First-principles data

Formula  System  Functional  Remark  Saddle-point energy with respect to the gaseous reactant [eV]
reaction Ru(C6H6)(chd)* → Ru(cyclo[CH2CHCHCHCHCH])(C6H6)* + H* on Ru(0001) precovered with 5.0 O per nm²  1.59 nm² cell, chd: 1,3-cyclohexadiene  RPBE//rev-vdW-DF2  any barrier to entering the layer is left out  1.59
SiH2I2(ads) → SiH2I(ads) + I(ads) on MoSi2(112) (tetragonal, Si termination, O precoverage 12.1 nm⁻²)  1.24 nm² cell  optB88-vdW//rev-vdW-DF2  the same calculation in rev-vdW-DF2 missed its lab check on clean surfaces' barriers; the layer has a lower arrangement that the search missed; the barrier may be too high, as the path starts above the reactants' lowest state; the surface itself rearranges; the layer rearranges into a higher form than its reference, and a lower one may exist; may include a further rebuilding of the surface  3.14